crystal, case, method, remark, IR intensity per cell from the dynamic dipole normal to the surface [km/mol]
α-cristobalite SiO2(101) with 4.9 single silanols per nm², "band of the Si-O stretch of OH bonded to Si (mixed with the bend of OH bonded to Si; the lower in wavenumber of 2 such; one mode per cell) at the reacting site before the step O-HfCl2(OH)* + H2O → O-HfCl(OH)2* + HCl (earlier: HfCl4 binds at O-H and loses Cl as HCl, then H2O replaces the grafted group's Cl with OH, releasing HCl), 1.6 nm² cell", rev-vdW-DF2, not checked against measurements, 45
amorphous InGaZnO₄ with a surface OH density of 6.9 nm⁻², "band of the Si-H stretch of SiH2 bonded to two O (the lower in wavenumber of 2 such; one mode per cell) at the reacting site after the step O-H* + O-SiH2(NHtBu)* → (O)2SiH2* + tBuNH2 (earlier: SiH2(NHtBu)2 binds at O-H and loses NHtBu as tBuNH2), 1.2 nm² surface cell", r²SCAN+rVV10, "not checked against measurements; one small patch, and a learned potential made the glass; the product may have lower forms", 14
2×1-reconstructed (100) face of silicon with one hydrogen atom chemisorbed on every dimer atom, "band of the bend of CH bonded to two C (mixed with the C-O stretch of O bonded to C and Ir; the higher in wavenumber of 2 such; 2 modes per cell) at the reacting site after the step Si-H* + Ir(acac)3 → Si-Ir(acac)2* + Hacac, 1.2 nm² surface cell", rev-vdW-DF2, not checked against measurements; the product may have lower forms, 0.2
bare Ru(0001), "band of the symmetric stretch of H bonded to Ru and Si (mixed with the antisymmetric stretch of H bonded to Ru and Si; 2 modes per cell) at the reacting site before the step SiH3* → SiH2* + H* (earlier: SiH4 dissociates at its bond to H), 1.0 nm² cell", r²SCAN+rVV10, "not checked against measurements; other bonds also changed, which the equation doesn't show", 14
β-Si₃N₄(0001) with 6.0 NH₂/nm² and 6.0 NH/nm², "band of the bend of NH bonded to two Si (mixed with the antisymmetric Si-N stretch of NH bonded to two Si; the 2nd highest in wavenumber of 3 such; one mode per cell) at the reacting site after the step N-HfCl3* + NH3 → N-HfCl2(NH2)* + HCl (earlier: HfCl4 binds at N-H and loses Cl as HCl), 1.5 nm² surface cell", rev-vdW-DF2, not checked against measurements; the product may have lower forms, 2.8
hydroxylated α-Al₂O₃(0001) slab bearing 15.3 bridging OH per square nanometer of surface, "band of the antisymmetric Si-C stretch of CH3 bonded to Si (one mode per cell) at the reacting site after the step O-H* + O-SiMe2(NMe2)* → (O)2SiMe2* + HNMe2 (earlier: SiMe2(NMe2)2 binds at O-H and loses NMe2 as HNMe2), 1.4 nm² surface cell", r²SCAN+rVV10, not checked against measurements; the product may have lower forms, 0.0
"monoclinic HfO₂(001) surface after amination, with 3.8 bridging NH₂ per nm² and 3.8 bridging OH per nm²", "band of the bend of OH bonded to two Hf (the higher in wavenumber of 2 such; one mode per cell) at the reacting site before the step N-H* + SiMe3(NMe2) → N-SiMe3* + HNMe2, 1.1 nm² surface cell", r²SCAN+rVV10, not checked against measurements, 0.2
uncovered (110) face of molybdenum, "band of the bend of CH bonded to two C and two Mo (mixed with the bend of CH bonded to two C and Mo; C-C stretch of CH bonded to two C and Mo; the 4th highest in wavenumber of 7 such; 2 modes per cell) at the reacting site after the step RuCp2 → Ru(C5H5)* + C5H5*, 1.1 nm² surface cell", rev-vdW-DF2, not checked against measurements; the product may have lower forms, 0.9
AlN(10-10) surface with each top-layer Al capped by one NH₂ and each top-layer N by one H, "band of the bend of NH bonded to three Al (the 4th highest in wavenumber of 4 such; 2 modes per cell) at the reacting site before the step N-H* + N-Hf(NH2)3* → (N)2Hf(NH2)2* + NH3 (earlier: HfCl4 binds at N-H and loses Cl as HCl, then NH3 replaces the grafted group's Cl with NH2, releasing HCl (three times)), 0.9 nm² surface cell", PBEsol, not checked against measurements; another conformer than in r2SCAN+rVV10, 1.3